Relaxed structures from a DFT study of interstitial Si in ScAl7N8 (Cm)

They can include metastable forms and reference structures, such as a clean host or a free molecule. Learned potentials proposed many of the starting structures, and made any amorphous part.

A periodic cell (Al28N32Sc4Si), relaxed in r2SCAN with forces of up to 0.48 eV/Å left:
65
Lattice="-5.0116 6.3218 5.4805 5.0116 6.3218 -5.4805 -5.0257 6.3218 -5.484" pbc="T T T"
Al 0.096 11.002 -8.109
N -0.612 9.42 -7.393
Al -2.43 12.624 -7.375
Al -2.496 9.411 -7.306
N -0.519 12.627 -7.33
Sc 0.041 9.35 -5.459
N 2.143 9.373 -5.464
Al -4.931 9.52 -5.498
N -3.034 9.474 -5.524
Sc -4.96 12.625 -5.49
N -2.887 12.626 -5.532
Al -4.938 15.725 -5.506
N -3.045 15.772 -5.536
Al -0.778 6.273 -5.393
N 2.845 6.297 -4.79
Al -2.408 11.019 -4.674
Al -2.405 14.238 -4.683
N -0.531 11.103 -4.57
Al -2.661 7.948 -4.472
N -5.616 10.966 -4.544
N -5.618 14.282 -4.544
N -0.788 7.855 -4.4
N -5.314 8.088 -4.423
N -5.31 17.159 -4.424
Al 2.843 8.056 -4.316
N -3.059 10.966 -2.909
N -3.058 14.299 -2.925
Al -4.993 11.043 -2.787
Al 0.058 11.037 -2.795
Al -4.99 14.208 -2.788
Al 0.024 4.719 -2.73
N 1.947 4.664 -2.667
Al 0.034 7.879 -2.737
N 1.953 7.937 -2.673
N -3.062 4.7 -2.6
Al -4.91 7.929 -2.632
N -3.05 7.908 -2.613
Al -2.406 12.641 -2.293
N -0.553 12.627 -2.04
N -0.567 6.303 -1.928
N -5.619 9.51 -1.91
Al -7.559 12.624 -1.937
N -5.684 12.627 -1.942
Al -2.397 3.098 -1.835
N -0.503 3.11 -1.824
Al -2.45 6.303 -1.815
Al -7.505 9.514 -1.83
Al -2.394 9.509 -1.836
N -0.502 9.492 -1.837
Si -3.49 12.59 -0.342
Al -4.961 6.305 -0.013
N -3.024 6.302 0.006
Sc -4.966 9.593 0.027
N -2.859 9.551 0.015
N -7.887 12.62 -0.013
Sc -0.128 12.625 0.013
Al -2.456 4.713 0.901
N -5.538 7.83 0.907
Al -2.457 7.889 0.903
Al -7.702 10.965 1.018
N -5.844 11.036 1.109
Al -2.167 10.864 1.175
N -3.075 4.713 2.698
Al -4.953 7.895 2.685
N -3.076 7.893 2.701

A periodic cell (Al28N32Sc4Si, atomic moments summing to 1 μB), relaxed in r2SCAN with forces of up to 0.12 eV/Å left:
65
Lattice="-5.0116 6.3218 5.4805 5.0116 6.3218 -5.4805 -5.0257 6.3218 -5.484" pbc="T T T"
Al 0.087 10.998 -8.104
N -0.608 9.419 -7.38
Al -2.424 12.624 -7.355
Al -2.493 9.424 -7.313
N -0.519 12.623 -7.324
Sc 0.088 9.286 -5.461
N 2.192 9.419 -5.458
Al -4.945 9.527 -5.49
N -3.05 9.488 -5.527
Sc -4.946 12.624 -5.475
N -2.871 12.624 -5.518
Al -4.946 15.719 -5.49
N -3.05 15.76 -5.528
Al -0.897 6.301 -5.411
N 2.808 6.302 -4.963
Al -2.388 11.01 -4.67
Al -2.388 14.237 -4.67
N -0.513 11.076 -4.581
Al -2.704 7.967 -4.458
N -5.591 10.975 -4.515
N -5.592 14.271 -4.515
N -0.838 7.851 -4.377
Al 2.833 8.039 -4.369
N -5.314 8.073 -4.424
N -5.316 17.173 -4.424
N -3.031 10.974 -2.882
N -3.032 14.273 -2.883
Al -4.985 11.049 -2.753
Al 0.065 11.014 -2.806
Al -4.986 14.198 -2.753
Al 0.026 4.735 -2.734
N 1.963 4.688 -2.703
Al 0.027 7.867 -2.735
N 1.963 7.915 -2.704
N -3.067 4.698 -2.6
Al -4.923 7.927 -2.623
N -3.066 7.906 -2.6
Al -2.358 12.624 -2.296
Al -7.595 12.623 -1.955
N -0.53 12.623 -2.049
N -0.566 6.302 -1.913
N -5.619 9.505 -1.9
N -5.729 12.623 -1.939
Al -2.384 3.113 -1.822
N -0.492 3.124 -1.831
Al -2.452 6.302 -1.806
Al -7.504 9.5 -1.833
Al -2.383 9.49 -1.821
N -0.491 9.479 -1.832
Si -3.637 12.624 -0.36
Al -4.95 6.302 -0.003
N -3.012 6.301 0.018
N -2.819 9.506 0.023
Sc -4.924 9.638 0.02
N -7.913 12.623 -0.018
Sc -0.111 12.623 0.004
Al -2.435 4.721 0.913
N -5.525 7.849 0.899
Al -2.435 7.881 0.913
Al -7.715 10.957 1.023
Al -2.18 10.887 1.112
N -5.849 11.073 1.104
N -3.078 4.701 2.701
Al -4.948 7.91 2.674
N -3.078 7.902 2.701

A periodic cell (Al28N32Sc4Si, charge -2), relaxed in r2SCAN with forces of up to 0.26 eV/Å left:
65
Lattice="-5.0116 6.3218 5.4805 5.0116 6.3218 -5.4805 -5.0257 6.3218 -5.484" pbc="T T T"
Al 0.07 10.986 -8.087
N -0.613 9.403 -7.37
Al -2.429 12.624 -7.403
Al -2.497 9.409 -7.326
N -0.53 12.624 -7.331
N -3.072 9.492 -5.56
N -2.833 12.624 -5.552
N -3.072 15.755 -5.561
Sc 0.144 9.152 -5.47
Al -4.96 9.543 -5.484
N 2.251 9.456 -5.456
Sc -4.904 12.623 -5.455
Al -4.96 15.704 -5.483
Al -0.842 6.301 -5.315
N 2.871 6.301 -4.915
Al -2.342 10.99 -4.712
Al -2.342 14.257 -4.711
N -0.468 11.043 -4.623
Al -2.776 7.974 -4.452
N -5.574 10.997 -4.49
N -5.574 14.25 -4.49
Al 2.815 8.016 -4.406
N -5.288 8.093 -4.412
N -5.288 17.153 -4.412
N -0.939 7.891 -4.313
N -2.992 10.936 -2.963
N -2.993 14.312 -2.963
Al 0.044 11.021 -2.827
Al 0.007 4.729 -2.731
N 1.947 4.671 -2.718
Al 0.007 7.874 -2.731
N 1.947 7.932 -2.719
Al -4.934 11.076 -2.71
Al -4.934 14.172 -2.71
N -3.095 4.705 -2.568
Al -4.941 7.939 -2.607
N -3.094 7.899 -2.567
Al -2.44 12.624 -2.258
N -0.567 12.623 -2.074
N -5.751 12.624 -1.954
N -0.562 6.302 -1.89
N -5.623 9.522 -1.89
Al -7.588 12.623 -1.922
Al -2.382 3.109 -1.835
N -0.492 3.118 -1.826
Al -2.456 6.301 -1.794
Al -7.507 9.515 -1.846
Al -2.382 9.495 -1.834
N -0.491 9.484 -1.826
Si -3.662 12.623 -0.384
Al -4.94 6.301 -0.01
N -3.002 6.301 0.026
N -2.76 9.468 0.024
Sc -4.868 9.772 0.011
N -7.929 12.624 -0.005
Sc -0.153 12.623 -0.003
Al -2.42 4.734 0.927
N -5.48 7.881 0.857
Al -2.421 7.868 0.927
Al -7.788 10.952 1.028
Al -2.196 10.908 1.075
N -5.95 11.033 1.168
N -3.092 4.714 2.704
Al -4.967 7.903 2.653
N -3.093 7.888 2.704

A periodic cell (Al56N64Sc8Si, atomic moments summing to 1 μB), relaxed in r2SCAN with forces of up to 0.12 eV/Å left:
129
Lattice="-10.0372 -6.3218 -0.0035 10.0372 -6.3218 0.0035 0.0141 -6.3218 10.9645" pbc="T T T"
N -2.878 -9.478 0.01
Sc -4.977 -9.366 0.01
Al -5.868 -6.321 0.04
Sc -0.137 -6.322 0.043
Al 5.039 -6.322 0.013
Sc -4.977 -3.277 0.009
N -2.878 -3.165 0.01
N -2.271 -6.322 0.563
Al -2.454 -11.074 0.922
Al 2.545 -7.888 0.915
Al 7.583 -7.891 0.926
N 4.451 -7.849 0.939
Al 2.544 -4.757 0.914
N 4.45 -4.794 0.939
N -0.554 -11.008 0.974
Al 2.409 -10.973 1.019
N -0.407 -8.111 1.042
Al -7.628 -7.992 1.015
N -0.407 -4.533 1.042
N -0.554 -1.636 0.973
Al -2.261 -8.07 1.112
N -5.805 -7.865 1.095
N -5.804 -4.778 1.094
Al -2.261 -4.573 1.112
N -3.076 -11.074 2.729
Al 5.042 -7.897 2.712
N 6.961 -7.891 2.733
Al 5.042 -4.747 2.712
Al -0.017 -11.047 2.768
N 1.871 -11.042 2.812
N -8.167 -7.923 2.809
Al -5.009 -7.882 2.762
N -3.099 -7.923 2.792
Al 0.107 -7.941 2.783
N 1.995 -7.921 2.769
Al 10.02 -7.918 2.771
Al -5.009 -4.761 2.762
N -3.099 -4.721 2.791
Al 0.107 -4.702 2.783
N 1.996 -4.723 2.769
N 4.421 -6.322 3.514
Al -2.459 -12.644 3.624
N -0.649 -9.48 3.559
N -5.659 -6.321 3.566
Al -2.434 -6.322 3.63
N -0.504 -6.322 3.638
Al 2.546 -6.322 3.637
N -0.649 -3.163 3.559
N -0.553 -12.644 3.663
Al 2.491 -12.644 3.651
Al -7.441 -9.481 3.665
N -5.539 -9.486 3.665
Al -2.53 -9.493 3.653
Al 2.596 -9.485 3.669
N 4.499 -9.479 3.668
Al 7.507 -9.472 3.657
N -2.951 -12.644 5.443
Al 0.044 -12.644 5.495
N 1.994 -12.644 5.505
Sc 5.022 -12.643 5.494
N -7.96 -9.475 5.474
Al -4.991 -9.483 5.502
N -3.048 -9.467 5.47
Sc 0.013 -9.481 5.471
N 2.077 -9.491 5.478
Al 5.046 -9.483 5.505
N 6.989 -9.499 5.474
N -2.952 -6.322 5.461
Al 0.025 -6.322 5.492
N 1.986 -6.322 5.487
Sc 5.007 -6.322 5.463
Sc 0.014 -3.163 5.471
Al -2.455 -14.248 6.318
Al -2.455 -11.04 6.318
Al 2.572 -14.238 6.426
N -0.575 -14.133 6.448
N -0.575 -11.155 6.447
Al 7.557 -11.081 6.411
Al -7.484 -11.043 6.401
N -5.609 -10.969 6.445
Al 2.572 -11.049 6.426
N 4.428 -7.997 6.448
Al -2.48 -7.885 6.407
Al 2.553 -7.923 6.404
N -0.601 -7.81 6.441
N -0.601 -4.835 6.441
N 4.45 -10.965 6.479
N -5.587 -8 6.475
N -3.066 -14.289 8.09
N -3.066 -10.999 8.09
Al 0.084 -14.224 8.203
N 1.974 -14.219 8.23
Al -4.998 -11.064 8.208
Al 0.084 -11.064 8.203
N 1.973 -11.069 8.23
N -8.152 -11.042 8.189
Al 5.056 -11.037 8.245
N 6.97 -11.047 8.235
Al -4.98 -7.929 8.241
N -3.067 -7.919 8.232
Al -0.004 -7.901 8.194
N 1.886 -7.924 8.192
Al 5.039 -7.902 8.211
Al -0.005 -4.744 8.194
Al -2.357 -12.644 8.657
Al -7.586 -12.644 8.982
N -5.742 -12.644 8.994
N -0.547 -12.644 8.966
N -5.619 -9.505 9.037
N 4.418 -9.46 9.041
N -0.613 -6.322 9.01
Al -2.427 -15.789 9.119
N -0.519 -15.797 9.119
Al 2.533 -15.814 9.11
N 4.5 -12.644 9.135
Al 7.531 -12.644 9.115
Al -2.427 -9.499 9.118
N -0.519 -9.491 9.119
Al 2.533 -9.474 9.11
Al 2.575 -12.644 9.153
Si -3.624 -12.643 10.574
N 1.981 -15.804 10.937
Sc -9.985 -12.644 10.926
N -7.862 -12.644 10.939
N 1.981 -9.484 10.937
Al 0.071 -15.837 10.953
N 2.047 -12.644 10.963
N 7.019 -12.644 10.963
Al 0.071 -9.451 10.953

A periodic cell (Al56N64Sc8Si, charge -1, atomic moments summing to 0.5 μB), relaxed in r2SCAN with forces of up to 0.16 eV/Å left:
129
Lattice="-10.0372 -6.3218 -0.0035 10.0372 -6.3218 0.0035 0.0141 -6.3218 10.9645" pbc="T T T"
Al 0.048 -9.456 0.025
Sc 5.032 -9.432 0.026
Al -5.038 -6.309 0.027
N -3.077 -6.306 0.014
Al 4.421 -6.303 0.011
N -2.923 -3.281 0.018
Sc 4.959 -3.152 0.028
N -3.036 -9.295 0.077
Si 6.722 -6.475 0.102
Al 2.477 -11.092 0.93
Al -7.581 -7.847 0.92
Al -2.464 -4.798 0.947
Al -2.319 -10.734 1.026
Al 2.451 -7.953 0.995
N -0.584 -7.949 0.994
N -5.681 -7.782 0.985
Al -2.488 -7.817 0.966
N -5.65 -4.809 0.969
N -0.565 -4.682 0.986
Al 2.434 -4.68 0.99
N -0.466 -1.749 1.03
N -0.458 -10.85 1.106
Al 7.731 -8.213 1.126
N 4.276 -7.864 1.063
N 4.258 -4.75 1.054
Al -5.022 -7.88 2.732
Al -5.021 -4.757 2.73
Al 5.041 -4.761 2.729
N -3.081 -11.043 2.769
Al 0.072 -11.033 2.817
N 1.963 -11.05 2.792
N 6.941 -7.958 2.839
Al -9.967 -7.928 2.775
N -8.083 -7.919 2.779
N -3.1 -7.875 2.769
Al -0.01 -7.918 2.772
N 1.883 -7.921 2.796
Al 5.033 -7.889 2.753
N -3.094 -4.77 2.753
Al -0.005 -4.727 2.766
N 1.884 -4.723 2.798
N 4.386 -6.318 3.546
Al -2.447 -12.654 3.637
N -0.659 -9.47 3.579
N -5.648 -6.32 3.551
Al 2.496 -6.322 3.644
N -0.653 -3.165 3.554
N -0.526 -12.652 3.669
Al 2.514 -12.647 3.656
Al -7.45 -9.484 3.661
N -5.542 -9.484 3.665
Al -2.538 -9.465 3.674
Al 2.581 -9.483 3.668
N 4.483 -9.484 3.668
Al 7.503 -9.518 3.689
Al -2.459 -6.328 3.656
N -0.549 -6.319 3.665
N -2.961 -12.659 5.476
Al 0.001 -12.665 5.521
N 1.957 -12.658 5.503
Sc 5.01 -12.648 5.487
N -7.957 -9.491 5.478
Al -5.001 -9.484 5.514
N -3.058 -9.496 5.505
Sc -0.003 -9.509 5.482
N 2.061 -9.479 5.479
Al 5.034 -9.492 5.506
N 6.974 -9.484 5.486
N -2.954 -6.337 5.458
Al 0.035 -6.331 5.501
N 1.993 -6.327 5.501
Sc 5.015 -6.328 5.483
Sc 0.011 -3.157 5.471
Al 7.57 -11.055 6.333
Al 2.542 -14.247 6.43
Al -7.466 -11.055 6.421
Al -2.496 -11.094 6.43
Al 2.52 -11.055 6.411
N 4.381 -10.974 6.432
Al -2.465 -7.913 6.383
Al 2.574 -7.925 6.423
N -0.584 -7.837 6.424
N -0.579 -4.826 6.43
Al -2.499 -14.236 6.451
N -0.616 -14.153 6.47
N -0.618 -11.177 6.466
N -5.59 -10.975 6.477
N -5.614 -8 6.472
N 4.451 -8.002 6.475
N 6.886 -11.04 8.033
Al -0.033 -14.252 8.233
N 1.877 -14.245 8.219
Al 5.048 -14.212 8.243
Al -9.945 -11.078 8.186
N -8.057 -11.062 8.218
N -3.086 -11.062 8.246
Al -0.021 -11.096 8.22
N 1.874 -11.065 8.21
Al 5.011 -11.061 8.184
Al -4.998 -11.049 8.25
N -3.067 -7.909 8.187
Al 0.094 -7.949 8.17
N 1.979 -7.925 8.216
Al 5.058 -7.942 8.25
N -3.076 -14.295 8.268
Al 7.705 -12.56 8.785
N -0.467 -6.377 8.847
N -0.64 -12.666 9.035
Al 2.474 -12.651 9.039
N 4.331 -12.631 9.031
N -5.628 -9.463 9.046
N 4.391 -9.514 9.032
Al 2.52 -15.8 9.124
N -5.569 -12.654 9.147
Al -2.535 -12.684 9.131
Al -2.443 -9.476 9.148
N -0.532 -9.494 9.127
Al 2.514 -9.504 9.111
Al -2.46 -16.008 9.246
N -0.531 -15.85 9.155
Al -7.515 -12.654 9.155
N 7.817 -11.633 10.371
N -8.099 -12.624 10.947
Sc 0.05 -12.647 10.944
Sc 9.716 -12.589 10.93
N 1.964 -9.473 10.949
N 1.969 -15.799 10.96
N 2.156 -12.641 10.953
Al 0.054 -9.503 10.962

A periodic cell (Al28N32Sc4Si, charge -1, atomic moments summing to 0.5 μB), relaxed in r2SCAN with forces of up to 0.34 eV/Å left:
65
Lattice="-5.0116 6.3218 5.4805 5.0116 6.3218 -5.4805 -5.0257 6.3218 -5.484" pbc="T T T"
Al 0.211 10.806 -8.296
N -0.676 9.418 -7.469
Si -0.734 12.93 -7.377
Al -2.533 9.536 -7.339
Al -2.957 12.643 -7.313
N 0.466 11.843 -6.773
Sc -0.006 9.726 -5.567
N -2.936 6.366 -5.489
Al 0.064 6.393 -5.492
Al -4.95 9.605 -5.547
N -3.014 9.559 -5.479
N 2.068 9.566 -5.503
Al -4.937 15.827 -5.474
N -2.993 15.793 -5.519
N 2.013 6.375 -5.449
N -3.197 12.665 -5.416
Sc -5.013 6.391 -5.344
N -0.543 7.923 -4.602
Al -2.398 7.951 -4.595
Al 2.528 7.994 -4.551
N -5.622 8.178 -4.621
Al -2.49 14.182 -4.553
N -5.552 11.003 -4.486
Al -2.516 11.158 -4.512
N -5.551 14.424 -4.458
N -5.596 17.279 -4.493
N -0.649 11.207 -4.31
Al -4.857 8.342 -2.952
N -2.892 4.606 -2.905
N 1.786 4.712 -2.779
Al -0.099 4.755 -2.837
N -2.995 8.007 -2.776
Al -0.074 7.962 -2.809
N 1.815 7.987 -2.785
N -3.068 11.1 -2.68
Al -4.954 11.199 -2.741
Al -4.952 14.239 -2.727
N -3.05 14.231 -2.708
Al 0.025 11.104 -2.618
N -0.656 6.349 -2.029
N -5.667 9.703 -2.001
Al -7.529 9.503 -1.883
Al -2.392 3.147 -1.839
N -0.52 3.198 -1.846
Al -2.733 6.257 -1.818
Al -2.411 9.534 -1.797
N -0.528 9.509 -1.78
Al -7.457 12.694 -1.829
N -5.546 12.715 -1.837
Al -2.459 12.673 -1.802
N -0.579 12.682 -1.817
Sc -5.034 9.404 -0.085
Sc -0.267 6.4 -0.015
N -2.959 9.518 0.007
N -2.759 6.415 0.217
Al -4.728 6.287 0.376
Al -7.396 11.078 0.815
N -5.542 11.163 0.839
Al -2.384 4.725 1.011
Al -2.388 8.05 1.034
Al -2.477 11.088 0.962
N -5.599 7.789 1.073
N -3.087 4.799 2.78
Al -4.976 7.917 2.819
N -3.086 7.933 2.792

A periodic cell (Al28N32Sc4Si, charge +3, atomic moments summing to 0.7 μB), relaxed in r2SCAN:
65
Lattice="-5.0116 6.3218 5.4805 5.0116 6.3218 -5.4805 -5.0257 6.3218 -5.484" pbc="T T T"
Al -0.126 10.996 -8.316
Al -2.597 12.61 -7.41
Al -2.531 9.434 -7.278
N -0.648 12.582 -7.318
Al -2.511 15.784 -7.276
N -0.557 9.485 -7.118
N -2.977 6.316 -5.467
N 1.954 6.3 -5.456
Al -4.982 9.41 -5.456
N -3.098 9.404 -5.483
Al -5.009 15.801 -5.479
Si -0.074 9.372 -5.408
N 1.782 9.535 -5.421
N -2.879 12.609 -5.442
Al -0.981 12.713 -5.375
N -3.095 15.843 -5.449
Al -2.5 7.875 -4.569
N -0.546 7.943 -4.603
N -0.633 10.874 -4.608
Al 2.498 7.884 -4.538
N -5.674 7.97 -4.507
Al -2.638 10.909 -4.49
N -5.667 17.261 -4.541
N -5.443 10.881 -4.431
Al -2.685 14.327 -4.417
N -5.496 14.358 -4.39
Al 0.058 4.693 -2.75
N -3.066 7.892 -2.752
Al 0.086 7.947 -2.774
Al 0.029 11.02 -2.762
N 1.957 4.662 -2.74
N -3.14 4.775 -2.659
Al -5.018 7.881 -2.735
N 1.946 7.91 -2.74
N -3.067 11.01 -2.675
Al -4.952 10.994 -2.64
Al -4.997 14.208 -2.612
N -3.131 14.236 -2.606
N -0.417 6.341 -2.03
Al -2.237 6.407 -1.988
N -0.626 12.582 -1.989
N -5.644 9.426 -1.888
Al -2.466 3.141 -1.799
N -0.573 3.152 -1.777
Al -2.442 9.445 -1.801
N -0.531 9.452 -1.833
Al -7.478 12.619 -1.806
N -5.567 12.602 -1.799
Al -2.507 12.612 -1.826
Sc -4.033 5.23 -0.628
N -2.432 6.255 -0.003
Sc -0.102 6.313 0.029
Sc -5.037 9.421 0.048
N -2.954 9.403 0.009
Al -4.991 12.614 0.016
Sc -0.035 12.622 -0.028
Al -2.512 11 0.909
Al -7.505 11.085 0.948
Al -2.371 7.904 0.979
N -5.622 11.154 0.996
Al -2.238 4.639 1.127
N -5.814 7.875 1.099
N -3.07 4.725 2.777
Al -5.003 7.86 2.763
N -3.067 7.868 2.755

A periodic cell (Al28N32Sc4Si, charge +4), relaxed in HSE06 with forces of up to 0.13 eV/Å left:
65
Lattice="-5.0116 6.3218 5.4805 5.0116 6.3218 -5.4805 -5.0257 6.3218 -5.484" pbc="T T T"
Al 0.03 11.096 -8.241
N -0.631 9.545 -7.462
Al -2.512 9.518 -7.309
Al -2.445 12.673 -7.282
N -0.533 12.664 -7.319
Sc -3.994 16.953 -6.199
N 1.919 6.4 -5.479
Al -5 9.507 -5.463
N -3.068 9.494 -5.46
Sc -0.035 9.499 -5.511
N 2.042 9.487 -5.452
N -2.973 12.715 -5.476
Al 0.03 6.398 -5.448
Sc -5.047 12.706 -5.429
N -5.608 17.519 -4.658
N -5.561 7.842 -4.596
Al 2.517 7.926 -4.565
Al -2.523 11.118 -4.586
N -0.65 7.844 -4.492
Al -2.515 7.924 -4.537
N -5.626 10.974 -4.476
N -0.647 11.172 -4.544
Al -2.387 14.205 -4.498
N -5.78 14.306 -4.417
Al -4.921 7.846 -2.77
N 1.959 7.905 -2.75
Al -0.178 11.162 -2.835
N -3.073 4.757 -2.695
N 1.952 4.793 -2.677
N -3.059 7.89 -2.74
Al 0.012 7.911 -2.72
Al -4.95 11.109 -2.749
N -3.04 11.137 -2.742
Al -5 14.285 -2.727
N -3.071 14.265 -2.724
Al 0.062 4.81 -2.636
Al -7.233 9.367 -2
N -5.419 9.458 -2.015
N -0.618 6.376 -1.873
Al -2.613 9.512 -1.925
Al -2.453 3.186 -1.795
N -0.545 3.203 -1.794
Al -2.497 6.337 -1.785
Al -7.454 12.698 -1.816
N -5.575 12.664 -1.789
Al -2.539 12.7 -1.796
N -0.596 9.562 -1.749
N -0.556 12.651 -1.641
Al -5.002 6.322 0.003
N -3.08 6.285 0.047
N -7.534 9.545 -0.016
Sc -5.128 9.488 0.034
N -2.911 9.521 0.039
N -8.256 12.557 0.031
Si -0.079 0.112 0.057
Al -1.051 9.453 0.113
Al -2.482 4.717 0.95
N -5.449 11.234 1.044
Al -2.671 11.223 0.995
N -5.501 7.774 1.083
Al -2.665 7.798 1.062
Al -7.268 11.156 1.14
N -3.138 4.709 2.864
Al -4.99 7.93 2.861
N -3.118 7.896 2.863

A periodic cell (Al28N32Sc4Si, charge +3, net moment 1 μB), relaxed in HSE06:
65
Lattice="-5.0116 6.3218 5.4805 5.0116 6.3218 -5.4805 -5.0257 6.3218 -5.484" pbc="T T T"
Al 0.022 11.107 -8.244
N -0.63 9.545 -7.465
Al -2.514 9.515 -7.309
Al -2.448 12.683 -7.282
N -0.537 12.674 -7.313
Sc -4.038 16.9 -6.112
Al 0.035 6.395 -5.453
N 1.92 6.402 -5.481
Al -4.999 9.512 -5.466
N -3.065 9.504 -5.458
Sc -0.041 9.504 -5.51
N 2.036 9.489 -5.464
N -2.968 12.723 -5.473
N -3.24 6.266 -5.424
Si -5.09 6.43 -5.408
Sc -5.045 12.706 -5.435
N -5.564 7.86 -4.605
Al 2.518 7.93 -4.568
Al -2.518 11.126 -4.575
N -5.648 17.569 -4.613
N -0.653 7.84 -4.509
Al -2.521 7.919 -4.542
N -5.626 10.978 -4.489
N -0.646 11.18 -4.54
Al -2.376 14.221 -4.502
N -5.813 14.258 -4.395
Al -4.932 7.858 -2.775
N 1.954 7.912 -2.75
Al -4.962 11.109 -2.752
Al -0.12 11.129 -2.834
N -3.075 4.758 -2.704
N 1.953 4.795 -2.673
N -3.071 7.894 -2.743
Al -0.001 7.922 -2.734
N -3.06 11.143 -2.742
Al -5.013 14.269 -2.722
N -3.074 14.258 -2.726
Al 0.066 4.813 -2.64
Al -7.257 9.398 -1.988
N -5.434 9.463 -2.024
N -0.622 6.379 -1.88
Al -2.591 9.517 -1.931
Al -2.459 3.185 -1.803
N -0.547 3.203 -1.798
Al -2.503 6.343 -1.793
N -0.638 9.544 -1.829
Al -7.486 12.661 -1.801
N -5.591 12.654 -1.781
Al -2.524 12.692 -1.796
N -0.547 12.639 -1.634
Al -5.002 6.325 0.006
N -3.086 6.283 0.035
N -7.454 9.549 -0.002
Sc -5.129 9.492 0.028
N -2.879 9.518 0.04
Al -0.984 9.419 0.103
Al -2.486 4.718 0.952
N -5.436 11.241 1.048
Al -2.634 11.22 0.993
N -5.485 7.773 1.09
Al -2.676 7.799 1.065
Al -7.257 11.165 1.125
N -3.134 4.708 2.825
Al -4.989 7.917 2.871
N -3.121 7.89 2.876

A periodic cell (Al28N32Sc4Si, charge +2), relaxed in HSE06:
65
Lattice="-5.0116 6.3218 5.4805 5.0116 6.3218 -5.4805 -5.0257 6.3218 -5.484" pbc="T T T"
Al -0.007 11.023 -8.181
N -0.635 9.452 -7.391
Al -2.51 9.438 -7.299
Al -2.405 12.616 -7.259
N -0.528 12.616 -7.272
N -3.074 9.438 -5.458
Sc -0.01 9.443 -5.478
N 2.079 9.485 -5.504
N -3.019 12.625 -5.484
Al -5.002 15.792 -5.45
N -3.056 15.795 -5.472
Al -2.494 11.044 -4.557
Al -2.489 14.2 -4.564
Al -3.11 7.794 -4.48
Al 2.556 7.939 -4.534
N -5.516 8.006 -4.48
N -5.613 11.006 -4.535
N -0.602 11.115 -4.53
N -5.62 14.288 -4.537
N -5.576 17.244 -4.46
N -0.001 7.68 -4.443
Si -1.174 6.588 -3.818
Al -4.988 11.07 -2.778
N -3.09 11.056 -2.754
Al 0.042 11.1 -2.779
Al -5.001 14.25 -2.776
N -3.095 14.251 -2.758
N -3.112 4.736 -2.722
Al 0.113 4.69 -2.698
N 1.963 4.747 -2.707
N 2.141 7.921 -2.646
Al -5.149 7.969 -2.631
N -3.286 8.002 -2.582
Al 0.318 8.059 -2.615
N -0.645 6.403 -2.111
N -0.622 12.661 -2.063
Al -2.455 12.649 -1.986
Al -2.46 3.164 -1.852
N -0.534 3.171 -1.857
N -5.648 9.59 -1.873
Al -7.508 12.649 -1.852
Al -2.726 6.372 -1.822
Al -2.487 9.511 -1.813
N -0.522 9.511 -1.823
Al -7.485 9.573 -1.808
N -5.536 12.662 -1.841
Al -4.641 12.623 -0.201
Sc -0.062 6.327 -0.067
N -8.26 12.577 -0.149
N -2.779 12.598 -0.056
Sc -0.264 12.598 -0.082
Al -0.01 3.192 0.002
Al -5.001 6.315 0.046
N -3.04 6.323 0.027
N -2.993 9.509 0.02
Sc -5.062 9.555 0.036
Al -2.471 4.728 0.924
N -5.61 7.848 0.937
Al -2.485 7.926 0.932
Al -7.744 11.096 0.89
Al -2.405 10.991 0.977
N -5.626 11.355 0.997
N -3.072 4.753 2.715
Al -4.967 7.89 2.698
N -3.071 7.9 2.73

A periodic cell (Al28N32Sc4Si, charge +1, net moment 1 μB), relaxed in HSE06:
65
Lattice="-5.0116 6.3218 5.4805 5.0116 6.3218 -5.4805 -5.0257 6.3218 -5.484" pbc="T T T"
Al 0.072 11.112 -8.193
N -0.757 9.461 -7.621
N -0.55 12.643 -7.356
Al -2.75 9.457 -7.306
Al -2.472 12.646 -7.347
Al -4.628 15.843 -5.671
Sc -0.026 9.395 -5.597
N -2.766 15.877 -5.558
N -3.024 6.309 -5.468
N 2.008 6.324 -5.474
Al 0.038 6.406 -5.491
N -3.067 9.488 -5.457
N 2.062 9.529 -5.463
N -2.934 12.641 -5.522
Al -0.024 12.607 -5.489
Al -5.017 9.504 -5.445
Sc -5.019 12.718 -5.442
Al 2.541 7.935 -4.575
N -5.606 7.964 -4.551
Al -2.458 11.073 -4.573
N -0.584 11.11 -4.56
N -0.638 7.839 -4.488
Al -2.51 7.889 -4.548
N -5.608 11.028 -4.538
Al -2.485 14.2 -4.546
N -5.645 17.076 -4.501
N -4.886 14.47 -4.384
Si -6.162 15.469 -3.831
Al -4.975 7.916 -2.789
Al 0.008 7.881 -2.76
N 1.92 7.884 -2.764
Al -4.975 11.038 -2.789
Al 0.031 11.047 -2.804
N -3.069 11.052 -2.776
N -3.074 4.733 -2.713
Al -0.005 4.809 -2.711
N 1.892 4.762 -2.738
N -3.085 7.908 -2.743
N -2.787 14.201 -2.67
Al -4.645 14.128 -2.422
N -5.636 9.468 -2.079
Al -7.469 9.49 -2.003
N -0.631 6.361 -1.879
N -0.605 12.529 -1.888
N -5.578 12.579 -1.853
Al -2.391 3.185 -1.771
N -0.512 3.211 -1.803
Al -2.507 6.366 -1.813
Al -2.491 9.483 -1.847
N -0.514 9.467 -1.824
Al -7.519 12.627 -1.828
Al -2.441 12.553 -1.819
N -3.257 9.568 -0.154
Sc -5.295 9.562 -0.092
N -3.072 6.372 0.018
Sc -0.064 12.567 0.031
Al -2.476 4.778 0.926
Al -2.703 11.027 0.886
N -5.499 7.814 0.97
Al -3.114 8.022 0.989
Al -7.418 11.162 0.968
N -5.566 11.251 1.008
N -3.09 4.754 2.718
Al -5.169 7.847 2.83
N -3.296 7.826 2.891
